First-principles data

With B3LYP-D4/C-PCM with no outer waters, we obtain for aqueous [ReO2(O2)(OH)(H2O)] (roughly octahedral, singlet, ligand bound by 2 O; ligand, in any protonation state: peroxide) a distance from Re to the nearest O donor atom of the ligand of 1.896 Å, a longest bond length from Re to the ligand's O of 1.979 Å, a shortest bond length from Re to oxo of 1.694 Å, a longest bond length from Re to oxo of 1.715 Å, a bond distance between rhenium and the hydroxyl oxygen of 1.877 Å and a Re–O distance to the aqua ligand of 2.414 Å.